Q: What does r2SCAN meta-GGA give for Hf5Ag3 in P4/mmm, tetragonal?
A: The volume is 20.1 Å³/atom.